First-principles data

DFT (PBEsol) gives CsCl-type RuV (under an applied pressure of 16 GPa) an electronic density of states near the Fermi level (within about 0.2 eV) of 1.463 states/eV per atom and an average band velocity magnitude at E$_{F}$ of 3.382 10⁵ m/s. DFT-LDA gives Ca$_{2}$Se$_{3}$Y (P-3m1, no. 164) (in the Ca$_{2}$YS$_{3}$ lattice) an electronic density of states near the Fermi level (within about 0.2 eV) of 0.212 states/eV per atom. rSCAN gives Hf$_{2}$N$_{4}$Zr$_{3}$ (P-3m1, no. 164) (under an applied pressure of 3 GPa) an electronic density of states near the Fermi level (within about 0.2 eV) of 0.383 states/eV per atom. DFT (PBEsol) predicts that Co$_{5}$Ni$_{3}$ (I-4m2, no. 119) has an electronic density of states near the Fermi level (within about 0.2 eV) of 0.991 states/eV per atom, a spin polarisation in the vicinity of the Fermi level of -70.96 % and a maximum local spin moment of 1.714 μ_B. r2SCAN meta-GGA gives La$_{4}$OTl$_{2}$ (I4/mmm, no. 139) an electronic density of states near the Fermi level (within about 0.2 eV) of 0.571 states/eV per atom, a VRH shear modulus G of 27.38 GPa, a VRH Young's modulus of 71.08 GPa, a c$_{11}$ of 113.1 GPa, a c$_{12}$ of 39.42 GPa and a c$_{13}$ of 37.36 GPa. HSE06 hybrid DFT gives Mg$_{2}$PdSr (Cmcm, no. 63) an electronic density of states near the Fermi level (within about 0.2 eV) of 0.484 states/eV per atom. HSE06 hybrid DFT gives Ti2ZnGa (P4/mmm) (+2.4% biaxial strain in the (001) plane) an electronic density of states near the Fermi level (within about 0.2 eV) of 0.476 states/eV per atom. DFT (PBEsol) predicts that CuSe$_{2}$Sr (P4/mmm, no. 123) has an electronic density of states near the Fermi level (within about 0.2 eV) of 0.292 states/eV per atom and an average band velocity magnitude at E$_{F}$ of 7.358 10⁵ m/s. DFT (PBEsol) gives Fe$_{5}$IrSi$_{2}$ (P-4m2, no. 115) an electronic density of states near the Fermi level (within about 0.2 eV) of 0.580 states/eV per atom, a spin polarisation in the vicinity of the Fermi level of -2.25 %, a maximum local spin moment of 2.583 μ_B, a MCA energy (positive for easy-axis anisotropy) of -0.184 meV/atom, a magnetocrystalline anisotropy energy per unit volume (positive values favor an easy axis) of -2.616 MJ/m³ and a μ$_{orb}$ of the most magnetic element of 0.033 μ_B. r2SCAN+rVV10 gives SnTi$_{2}$ (P6$_{3}$/mmc, no. 194) (ε_[11-20] = +3%, uniaxial) an electronic density of states near the Fermi level (within about 0.2 eV) of 0.508 states/eV per atom, an E$_{strained}$ − E$_{unstrained}$ of 9.111 meV/atom and an axial stress under uniaxial loading (tensile positive) of 5.394 GPa. r2SCAN meta-GGA predicts that MnPt3Co2 (Pmm2) has an electronic density of states near the Fermi level (within about 0.2 eV) of 0.543 states/eV per atom, a spin polarisation in the vicinity of the Fermi level of -49.76 % and a maximum local spin moment of 3.845 μ_B. TASK gives CoFeGa (P3m1, no. 156) an electronic density of states near the Fermi level (within about 0.2 eV) of 0.711 states/eV per atom, a spin polarisation in the vicinity of the Fermi level of -52.31 % and a maximum local spin moment of 2.875 μ_B. DFT (PBEsol) gives Dy$_{2}$Ge$_{2}$La$_{2}$O (I4/mmm, no. 139) an electronic density of states near the Fermi level (within about 0.2 eV) of 2.173 states/eV per atom, a spin polarisation in the vicinity of the Fermi level of -68.49 % and a maximum local spin moment of 4.569 μ_B. rVV10 gives Al$_{2}$Mn$_{3}$Si (Cmmm, no. 65) (in the Mn$_{3}$Al$_{2}$Ge lattice) an electronic density of states near the Fermi level (within about 0.2 eV) of 0.559 states/eV per atom, a spin polarisation in the vicinity of the Fermi level of -38.59 %, a maximum local spin moment of 2.191 μ_B, a MCA energy (positive for easy-axis anisotropy) of -0.092 meV/atom, a magnetocrystalline anisotropy energy per unit volume (positive values favor an easy axis) of -1.111 MJ/m³ and a μ$_{orb}$ of the most magnetic element of 0.019 μ_B. r2SCAN meta-GGA predicts that HfMoSi (P-62m) has an electronic density of states near the Fermi level (within about 0.2 eV) of 0.975 states/eV per atom. DFT-LDA gives Sb2PBi (I-42d) (remark: doubtful) an electronic density of states near the Fermi level (within about 0.2 eV) of 0.593 states/eV per atom. r2SCAN meta-GGA gives S$_{6}$Ta$_{3}$W (R3, no. 146) (+2.4% axial strain along [11-20] at fixed cross-section) an electronic density of states near the Fermi level (within about 0.2 eV) of 0.528 states/eV per atom, an E$_{strained}$ − E$_{unstrained}$ of 2.653 meV/atom and an axial stress under uniaxial loading (tensile positive) of 2.226 GPa. vdW-DF-cx gives CoIrMgSn (F-43m, no. 216) (+3% isotropic strain within the (110) plane) an electronic density of states near the Fermi level (within about 0.2 eV) of 0.499 states/eV per atom, an average band velocity magnitude at E$_{F}$ of 3.716 10⁵ m/s, a spin polarisation in the vicinity of the Fermi level of 28.33 % and a maximum local spin moment of 0.321 μ_B. BEEF-vdW gives RuPt4NiSi4 (Amm2) (remark: doubtful) an electronic density of states near the Fermi level (within about 0.2 eV) of 0.419 states/eV per atom. HSE06 hybrid DFT predicts that Cu3Au-type Pt$_{3}$Sn (+2% axial strain along [111] at fixed cross-section) has an electronic density of states near the Fermi level (within about 0.2 eV) of 0.222 states/eV per atom, an average band velocity magnitude at E$_{F}$ of 3.784 10⁵ m/s, an E$_{strained}$ − E$_{unstrained}$ of 6.606 meV/atom and an axial stress under uniaxial loading (tensile positive) of 6.334 GPa. WC predicts that Al$_{2}$FeMn (P4/mmm, no. 123) has an electronic density of states near the Fermi level (within about 0.2 eV) of 0.790 states/eV per atom, an average band velocity magnitude at E$_{F}$ of 2.728 10⁵ m/s, a spin polarisation in the vicinity of the Fermi level of -53.69 % and a maximum local spin moment of 2.187 μ_B. vdW-DF-cx gives As2Ga2S3Te3 (R3m) an electronic density of states near the Fermi level (within about 0.2 eV) of 0.148 states/eV per atom. LDA (VWN) gives MgZr4N5 (Immm) (+3% biaxial strain in the (001) plane) an electronic density of states near the Fermi level (within about 0.2 eV) of 0.264 states/eV per atom. rSCAN predicts that V₂CrMo (P4/mmm, #123) has an electronic density of states near the Fermi level (within about 0.2 eV) of 0.842 states/eV per atom and an average band velocity magnitude at E$_{F}$ of 5.154 10⁵ m/s.